Task: estimate the r2SCAN+rVV10 result for the reaction SiH2(NEt2)2 → SiH(NEt2)2* + H* (SiH2(NEt2)2 = bis(diethylamino)silane) at a full inhibitor layer of butanethiol (bound by BuSH → C4H9* + S* + ½ H2; 2.7 per nm²) on bare W(110) surface (in-plane cell area 1.48 nm²) (remark: not checked against measurements; the inhibitors move aside, over an unknown barrier).
Answer: reaction energy before product desorption, relative to the separated reactants -1.00 eV

Q: What does r2SCAN+rVV10 give for the reaction MoO2Cl2 → MoO2Cl2* (in which the surface's O-Si bond parts) at a full inhibitor layer of butanethiol (bound by BuSH → C4H9S* + H*; 0.7 per nm²) on dried a-SiO2 with strained, exposed Si sites and 1.4 free OH/nm² (in-plane cell area 1.45 nm²) (remark: not checked against measurements; one patch of a glass that a learned potential made; the slab has a lower form)?
A: The reaction energy before product desorption, relative to the separated reactants is -1.60 eV.

Q: What does RPBE//rev-vdW-DF2 give for the reaction of adsorbed Zn(C2H5)2 with adsorbed MoF6 to form adsorbed Zn(C2H5)2F and MoF5 on Mo(110) (remark: this method puts whole depositions too far uphill; an adsorbed state has a lower form, perhaps behind a barrier; a bond is so stretched that an adsorbate may be little more than its pieces)?
A: The reaction energy with each species adsorbed separately is -1.23 eV.

Q: What does rev-vdW-DF2 give for the reaction Al(CH3)2ClI* + Cu* → Al(CH3)ClI* + Cu(CH3)* on Al-terminated θ-CuAl2(001) (remark: this method puts whole depositions too far uphill; the surface itself rearranges)?
A: The reaction energy with each species adsorbed separately is -0.13 eV.

Q: What does rev-vdW-DF2 give for the loss of one H atom from adsorbed SiHF2 to the Rh(111) surface, leaving SiF2* and H* (remark: not checked against measurements)?
A: The reaction energy with each species adsorbed separately is -1.04 eV.

Q: What does r2SCAN+rVV10 give for the reaction [C4H7O]* + Ru(PhEt)(Et-chd) → [C4H7O]Ru(PhEt)* + Et-chd (Ru(PhEt)(Et-chd) = (1-ethyl-1,4-cyclohexadiene)(ethylbenzene)ruthenium) at a full inhibitor layer of butanal (bound by butanal → C4H7O* + ½ H2; 3.8 per nm²) on bare Ru(0001) surface (in-plane cell area 1.57 nm²) (remark: not checked against measurements)?
A: The reaction energy to the fully separated products, referenced to the separated reactants is 0.96 eV.

Q: What does RPBE//rev-vdW-DF2 give for the formation of Al(CH3CH(CH2)CH3)2* and acac* from (acac)Al(CH3CH(CH2)CH3)2* on NiAl(110) terminated by both Al and Ni atoms (acac: acetylacetonate) (remark: this method puts whole depositions too far uphill)?
A: The reaction energy with each species adsorbed separately is -0.40 eV.

Task: estimate the optB88-vdW//rev-vdW-DF2 result for the CH2NH* → CH2N* + H* step on the Si-terminated RhSi(011) slab (MnP prototype, axes b < a < c) (remark: not checked against measurements).
Answer: reaction energy with each species adsorbed separately 0.25 eV

Task: estimate the rev-vdW-DF2 result for dissociation of adsorbed SiHF into SiF* and H* on Si-terminated Mo3Si(110) (remark: not checked against measurements).
Answer: reaction energy with each species adsorbed separately 0.25 eV

Task: estimate the RPBE//rev-vdW-DF2 result for the loss of one H atom from adsorbed CH3CH2CH2C to the Co(0001) surface, leaving CH3CH2CHC* and H* (remark: not checked against measurements).
Answer: reaction energy with each species adsorbed separately 0.17 eV

Q: What does r2SCAN+rVV10//rev-vdW-DF2 give for the reaction Ti(cyclo[CCHCHCHCH])* → Ti* + cyclo[CCHCHCHCH]* on Si-terminated C54-TiSi2(111) (remark: this method puts whole depositions too far uphill; the surface itself rearranges)?
A: The reaction energy with each species adsorbed separately is 1.46 eV.

Task: estimate the rev-vdW-DF2//r2SCAN+rVV10 result for the etch step *ReF3 + *F → ReF4(g) (the Re is an adatom, and takes F from the terrace) on Re(0001) with 3.8 F per nm² on its terrace (1.05 nm² cell) (remark: not checked against measurements; the path was followed in a higher electronic state).
Answer: reaction energy with the products still adsorbed 0.32 eV